DFT results

Within DFT (PBEsol), Fe$_\text{In}$ in cubic indium nitride (1/16 substitution) is found to have a computed gap between filled and empty levels of 0.000 eV.
a B2 TiCo(110) slab (slab thickness = 10.5 Å) was studied in DFT (PBE), where its net magnetic moment equals 0.16 μB/atom.
In experiments on GaP0.2As0.8 (alloy, F-43m), the band gap is 1.65 eV (300 K, direct, electroreflectance). Ga$_5$PAs$_4$ [R3m, no. 160] was studied in hybrid DFT (HSE06), where its computed smallest direct gap equals 1.251 eV.
Si$_\text{Sn}$ in diamond cubic tin (1/32 substitution) was studied in optB88-vdW (remark: doubtful), where its density of states within about 0.4 eV of the Fermi level equals 0.102 states/eV per atom.
Within DFT (r2SCAN), Mg$_3$CdS$_4$ [C2/m, no. 12] is found to have a volume of 18.3 Å³/atom.
Within DFT (PBEsol), Pt$_\text{Cu}$ in Co$_2$NiCu [Pmm2, no. 25] (with 25% platinum) is found to have a density of states within about 0.4 eV of the Fermi level of 1.066 states/eV per atom, a spin polarisation near the Fermi level of -68.90 %, a net spin moment of the cell of 16.44 μB and a largest spin moment on one atom of 1.775 μB.
HfGeSi$_4$N$_8$ [Pm, no. 6] was studied in PBE0, where its computed widest gap near the Fermi level equals 4.912 eV and its computed gap between filled and empty levels equals 4.912 eV.
P$_\text{Te}$ (site 2 of 3) in tsumoite (bismuth monotelluride) (1/18 substitution) was studied in PBE+D3(BJ), where its lattice constant a equals 4.374 Å, its lattice constant c equals 23.96 Å, its mean distance from the doped site to its 3 nearest neighbours equals 2.761 Å and its change in volume per atom equals -1.401 %.